Simulation summary

Within DD-r2SCANH, trigonal cesium tellurite [P3, No. 143] is found to have a calculated widest gap near the Fermi level of 6.267 eV and a calculated gap between filled and empty levels of 6.267 eV. tetragonal Zr4ZnGa (1 0 1) [P4/mcc, No. 124] (6.1 Å thick film) was studied in DFT (r2SCAN), where its work function equals 3.62 eV. Within MACE-MPA-0 (machine-learned potential), Ta4NbW3Ir2 [Amm2] (remark: doubtful: the cell and its end members may not have kept one structure) is found to have an energy of mixing from Ta2W2Ir and Ta2Nb2Ir in the I4/mmm structure of -13.20 meV/atom. Within DFT (LDA), orthorhombic Y3Sc2InN6 [Pmm2, No. 25] (remark: doubtful) is found to have a mean electron mass of 0.22 m_e. The (001) surface of NaIn2I3 [Immm] (14.3 Å film) was studied in DFT (r2SCAN), where its surface energy equals 0.11 J/m2. A neutral vacant Tl site (Va_Tl) in orthorhombic TlGeI3 [Pnma, No. 62] (relative to the pure elements, supercell of 40 atoms) was studied in r2SCAN+SOC (remark: doubtful: it includes the strain energy of another functional's geometry), where its defect formation energy equals 1.59 eV. Substitutional Ta on the Nb site (Ta_Nb) (site 1 of 3) in monoclinic Nb5Ru [C2/m, No. 12] (1 in every 20 substituted) was studied in DFT (r2SCAN), where its density of states within about 0.4 eV of the Fermi level equals 0.808 states/eV per atom. Within DFT (r2SCAN), monoclinic silver(II,III) oxide (0 1 0) [P2_1/c, No. 14] (4.6 Å thick film) is found to have a surface energy of 1.13 J/m2.